Calculated properties

La replacing Ba in BaAg2SnSe4 (space group I222) was studied in DD-RSH-CAM, where its (-/+) transition level above the valence band equals 1.12 eV and its (-/+) transition level below the conduction band equals 0.17 eV. Within r²SCAN with HSE06 band edges, a H interstitial in AgBiSCl2 (space group Cmcm) is found to have a (0/+) donor level above the valence band of 1.45 eV and a (0/+) donor level below the conduction band of 0.52 eV. A Ta-site vacancy in Rb2CuTaSe4 (space group Fddd) was studied in DD-RSH-CAM (remark: further charges may be stable), where its (3-/-) transition level above the valence band equals 3.68 eV and its (3-/-) transition level below the conduction band equals 0.16 eV. Within DD-RSH-CAM, Se on P's site in LaSi2P6 (space group Cmc21) (site 8b at 0.21 0.12 0.04) is found to have a (-/+) transition level above the valence band of 1.23 eV and a (-/+) transition level below the conduction band of 0.20 eV. Within DD-RSH-CAM, interstitial H in As2SeS2 (space group P21/c) is found to have a (-/+) transition level above the valence band of 1.49 eV and a (-/+) transition level below the conduction band of 0.46 eV. Within DD-RSH-CAM, Ge on P's site in CdP2 (space group Pna21) (site 4a at 0.12 0.44 0.35) is found to have a (0/+) donor level above the valence band of 0.21 eV, a (0/+) donor level below the conduction band of 1.95 eV, a (-/0) acceptor level above the valence band of 0.78 eV and a (-/0) acceptor level below the conduction band of 1.39 eV. Within r²SCAN+rVV10 with HSE06 band edges, S replacing Cl in NbSeCl3 (space group P2/c) (site 4g at 0.25 0.05 0.8) is found to have a (-/0) acceptor level above the valence band of 0.95 eV and a (-/0) acceptor level below the conduction band of 0.86 eV. Interstitial H in NaSmSe2 (space group R-3m) was studied in DD-RSH-CAM (remark: 4f levels left out), where its (-/+) transition level above the valence band equals 1.86 eV and its (-/+) transition level below the conduction band equals 1.15 eV.